## (10-10) face of AlN with no preadsorbed species, etch step CH3Cl(g) → CH3 (on 1 Al and 1 N) + Cl (on 1 Al) (CH3Cl breaking its C-Cl bond), 0.93 nm² cell
r2SCAN+rVV10 results
remark: charges from the smooth valence density
combined Bader charge at the saddle point of the atoms originally in the gas phase: -0.26 e
Σq_Bader (gas-derived atoms, products adsorbed): -0.58 e

## clean rutile-type SnO2(110), etch step CHF3(g) → CF2 (near the surface, with no covalent bond to it) + F (on 1 Sn) + H (on 1 O) (CHF3 breaking its C-F bond), 1.29 nm² cell
r2SCAN+rVV10 results
remark: sensitive to the slab's thickness; the product is barely a minimum; charges from the smooth valence density
Σq_Bader (gas-derived atoms, products adsorbed): -0.01 e

## clean InP(110) slab, reaction H2O(g) → OH* + H* (dissociative adsorption; OH goes to the In atom and H to the P atom) at two top atoms that surface each other across a trough (bare In and bare P), 1.47 nm² cell
r2SCAN+rVV10 results
remark: charges from the smooth valence density
total Bader charge of the atoms that came from the gas (at the transition state): -0.51 e
total Bader charge of the atoms that came from the gas (with the products adsorbed): -1.05 e

## bare GaN(10-10), etch step CF4(g) → CF3 (on 1 Ga and 1 N) + F (on 1 Ga) (CF4 breaking its C-F bond), 0.99 nm² cell
r2SCAN+rVV10 results
remark: charges from the smooth valence density
combined Bader charge at the saddle point of the atoms originally in the gas phase: -0.26 e
Σq_Bader (gas-derived atoms, products adsorbed): -0.53 e

## β-phase Si3N4 (0001) surface functionalized with NH2 at 6.0 groups/nm² and NH at 6.0 groups/nm², etch step (*N)2(*NH)Si(OH) + HF(g) → (*N)2SiF(OH)···*NH2 (HF adding across the Si-N back bond (to *NH)), 1.50 nm² cell
r2SCAN+rVV10 results
remark: charges from the smooth valence density
Σq_Bader (gas-derived atoms, products adsorbed): -0.37 e

## (0001)-oriented 4H-SiC in which every outermost silicon atom carries one hydrogen atom, etch step (*C)3SiH + H2O(g) → (*C)2SiH(OH) + *CH (H2O breaking the Si-C back bond), 0.98 nm² cell
r2SCAN+rVV10 results
remark: on the hexagonally stacked one of this polytype's two terraces; charges from the smooth valence density
combined Bader charge at the saddle point of the atoms originally in the gas phase: -0.21 e
Σq_Bader (gas-derived atoms, products adsorbed): -0.92 e

## SiO2(101) surface in the α-cristobalite phase with a silanol number of 4.9 OH/nm² (single silanols), etch step (*O)3ZrF + H2O(g) → (*O)2ZrF(OH)···*OH (H2O adding across the Zr-O back bond; Zr in place of the reacting Si atom), 1.63 nm² cell
r2SCAN+rVV10 results
remark: charges from the smooth valence density
combined Bader charge at the saddle point of the atoms originally in the gas phase: 0.01 e
Σq_Bader (gas-derived atoms, products adsorbed): 0.05 e

## (110) face of GaAs with no preadsorbed species, etch step HF(g) → F (on 1 Ga) + H (on 1 As) (HF splitting its H-F bond, starting over Ga and As), 1.35 nm² cell
r2SCAN+rVV10 results
remark: charges from the smooth valence density
combined Bader charge at the saddle point of the atoms originally in the gas phase: -0.43 e
Σq_Bader (gas-derived atoms, products adsorbed): -0.91 e

## monolayer MoS2, with one top S in 16 missing, etch step SF6(g) → F (on 3 Mo) + SF5 (near the surface, with no covalent bond to it), where the SF5 is held as an anion (SF6 breaking its S-F bond), 1.40 nm² cell
r2SCAN+rVV10 results
remark: charges from the smooth valence density
combined Bader charge at the saddle point of the atoms originally in the gas phase: -0.52 e
Σq_Bader (gas-derived atoms, products adsorbed): -1.52 e

## hydroxylated monoclinic ZrO2(-111), with 4.5 bridging OH per nm², etch step HCl(g) → Cl (on 1 Zr) + H (on 1 O) (HCl splitting its H-Cl bond, starting over Zr and O), 1.33 nm² cell
r2SCAN+rVV10 results
remark: charges from the smooth valence density
Σq_Bader (gas-derived atoms, products adsorbed): -0.11 e

## α-Al2O3 (0001) surface without adsorbates, etch step PF3(g) → F (on 1 Al) + PF2 (on 1 Al and 1 O) (PF3 breaking its P-F bond), 1.37 nm² cell
r2SCAN+rVV10 results
remark: charges from the smooth valence density
combined Bader charge at the saddle point of the atoms originally in the gas phase: -0.20 e
Σq_Bader (gas-derived atoms, products adsorbed): -0.16 e

## bare a-InGaZnO4, etch step Br2(g) → Br (on 1 In and 1 Zn) + Br (on 1 O) (Br2 breaking its Br-Br bond), 1.16 nm² cell
r2SCAN+rVV10 results
remark: one patch of a glass that a learned potential made; charges from the smooth valence density
Σq_Bader (gas-derived atoms, products adsorbed): -0.24 e